r²SCAN gives FeRh2Zr5 (No. 55) a R at λ = 450 nm of 56 %, a R at λ = 550 nm of 55 %, a R at λ = 633 nm of 55 % and a R at λ = 650 nm of 55 %.

r²SCAN predicts that IrZn7 (No. 225) has a R at λ = 450 nm of 56 %, a R at λ = 550 nm of 53 %, a R at λ = 633 nm of 62 % and a R at λ = 650 nm of 62 %.

r²SCAN predicts that Nb6SnTe (No. 200) has a R at λ = 450 nm of 56 %, a R at λ = 550 nm of 59 %, a R at λ = 633 nm of 57 % and a R at λ = 650 nm of 56 %.

r²SCAN predicts that AgMg2Sc (No. 63) has a R at λ = 450 nm of 47 %, a R at λ = 550 nm of 64 %, a R at λ = 633 nm of 70 % and a R at λ = 650 nm of 70 %.